Computed values

Compound  Space group  Theory  Result
triclinic Fe5Sb(PO4)6  P1  r2SCAN+U  elastic constant (C11) 185 GPa; elastic constant (C12) 115 GPa; elastic constant (C13) 115 GPa; elastic constant (C22) 204 GPa; elastic constant (C23) 106 GPa; elastic constant (C33) 219 GPa
orthorhombic Ti6IrC4  Cmcm  r2SCAN  resistivity times mean free path along worst axis 44.4 ×10⁻¹⁶ Ω m²
SrHg2O2Cl2  P21/c  r2SCAN  energy of formation -1.49 eV/atom
LiMnScCl6  P-31c  r2SCAN+U  distance to the next valence band of its spin 0.00 eV
monoclinic In2AlF5  C2/c  r2SCAN+rVV10  shear modulus 15.9 GPa; Young's modulus 39.6 GPa; Poisson ratio 0.25; density 4.88 g/cm³; hydrostatic bulk modulus 24.0 GPa; universal anisotropy index 3.3
monoclinic Ca2RuSbO6  P2_1/c  r2SCAN  mean spins with what they induce (Ru) 1 μB
rhombohedral La8AsTe4S3  R-3m  r2SCAN+rVV10  elastic constant (C11) 116 GPa; elastic constant (C12) 36.4 GPa; elastic constant (C13) 53.6 GPa; elastic constant (C33) 103 GPa; elastic constant (C44) 56.2 GPa; elastic constant (C14) -25.1 GPa
MgAlB4  P6/mmm  r2SCAN  bulk modulus 179 GPa